{"formula": "gas-phase reaction InMe2Br → InMe2 + Br", "xc": "r2SCAN-D4//PBE0-D3(BJ)", "remark": "not checked against measurements", "reaction enthalpy for bond cleavage at 298 K [kJ/mol]": 367.4}
{"formula": "gas-phase reaction ZnH(OEt) → Zn(OEt) + H", "xc": "r2SCAN-D4//PBE0-D3(BJ)", "reaction enthalpy for bond cleavage at 298 K [kJ/mol]": 331.9}